Computed values

Within PBEsol, ScNi5Al4 [P4/mmm] is found to have a bulk modulus B0 of 158 GPa.

A Zn_Mg^{0} center in HgMg2Te5Zn2 [Imm2] (30-atom simulation cell) was studied in GW (G0W0 from r²SCAN), where its calculated largest eigenvalue gap in the neighborhood of the Fermi level equals 1.758 eV and its calculated E_gap (HOMO-LUMO) equals 1.758 eV.

Within HISS, the (10-11) surface of Ta6Ni7 [R-3m] (12.3 Å film) is found to have a calculated VBM–CBM gap of 0.0 eV.

Within TASK, AlGeO3 [P-31m] is found to have a conduction-band effective mass of 0.48 m0.

Within MACE-MPA-0 (machine-learned potential), a Sn_Ge center (4-fold site) in Au4GaGe3La2 [C222] (1 in every 9 substituted) is found to have a ΔE_sub of 0.0 eV.

Within OFR2, a neutral Ta-on-Zr antisite in Y3Zr3TaN8 [R-3m] (30-atom cell) is found to have a density of states within about 0.4 eV of the Fermi energy of 0.200 states/eV per atom.

The (001) surface of Mn2Fe5 [P-1] (12.3 Å film) was studied in r²SCAN, where its surface energy γ equals 2.0 J m⁻².

Within r²SCAN+D3(BJ)-ATM, a V_Sr^{0} center (site 3 of 3) in Bi2OSr4 [P21/m] (28-atom host supercell, chemical potentials taken from the elemental phases) (remark: doubtful: it includes the strain energy of another functional's geometry) is found to have a formation energy of 3.5 eV.

Na4LiI5 [Immm] was studied in PBEsol, where its hole effective mass mh* harmonically averaged over directions equals 0.738 m0, its G_Hill equals 9.88 GPa, its Young's modulus E in the Hill approximation equals 25.05 GPa, its ν (Hill average) equals 0.267 and its polycrystalline longitudinal elastic wave velocity vl equals 2.833 km s⁻¹.

Within MS1, the Cl6MgMnRb (100) surface [C2] (13.0 Å slab) (remark: doubtful: it includes the strain energy of another functional's geometry) is found to have a surface energy γ of 0.1 J m⁻².

Within MACE-MPA-0 (machine-learned potential), SrRuAgP [P4/nmm] is found to have a V/N of 22 Å³/atom.

K2LaO6At [Fm-3m] was studied in HSE06, where its V/N equals 16 Å³/atom.